DFT results

When VSi2 [P6222] (0.2 at.% excess Si) is calculated with RPBE + transition-state theory with r2SCAN vibrations (remark: the same calculation in r2SCAN missed its lab check on diffusion in compounds; leaves out a mechanism that could be faster; a lower path may exist), the Arrhenius activation energy at 300 °C of the net-transport (not tracer) diffusivity of V (along c) is 4.24 eV, the log10 of the net-transport (not tracer) diffusivity of V in cm²/s at 100 °C (along c) is -60.7, the log10 of the net-transport (not tracer) diffusivity of V in cm²/s at 300 °C (along c) is -40.8 and the log10 of the net-transport (not tracer) diffusivity of V in cm²/s at 400 °C (along c) is -35.2.